We ran r²SCAN+U+rVV10 on nickel dioxide (NiO$_2$) in P6$_3$mc, hexagonal (at 600 K) and found that its median speed (heat carriers along the best direction) is 4.6 km/s and its median lifetime (heat carriers along the best direction) is 11 ps.